Computed values

cubic ordered Mg0.25Zn0.75Se (space group P-43m, cubic), Sn atom occupying a Mg lattice site (SnMg), ordered alloy / HSE / distance from the Sn atom to its nearest neighbour, Se (charge +2) 2.55 Å / displacement of the Sn atom from the lattice site (charge +2) 0.01 Å / distance from the Sn atom to its nearest neighbour, Se (charge +1) 2.68 Å / displacement of the Sn atom from the lattice site (charge +1) 0.00 Å / distance from the Sn atom to its nearest neighbour, Se (charge 0) 2.81 Å / displacement of the Sn atom from the lattice site (charge 0) 0.04 Å